With r²SCAN, we obtain for triclinic Mo2 W1 (space group P-1, no. 2) (under 5 GPa pressure) a density of states within about 0.2 eV of the Fermi level of 0.508 states/eV per atom.
Calculations on NiGe3S4 (space group Pmmm) with MACE-MPA-0 (machine-learned potential) yield a shear modulus (Hill average) of 30.81 GPa, a Young's modulus (Hill average) of 81.71 GPa, a Poisson's ratio (Hill average) of 0.326, a longitudinal speed of sound in a polycrystal of 5.109 km/s, a transverse speed of sound in a polycrystal of 2.596 km/s and an elastic Debye temperature of 328.2 K.